First-principles data

[HSE12] orthorhombic HfZrN2 (No. 59): near-Fermi-level density of states (DOS, window half-width ≈ 0.4 eV) = 0.184 states/eV per atom